Computed values

| Crystal | Symmetry | Functional | Remark | Energy of mixing ΔE_mix (reference states: BiF3 and SbF3, both in space group Cmcm) [meV atom⁻¹] |
|---|---|---|---|---|
| orthorhombic BiF6Sb | Amm2 | DFT (PBEsol) | doubtful: the cell and its end members may not have kept one structure | 6.119 |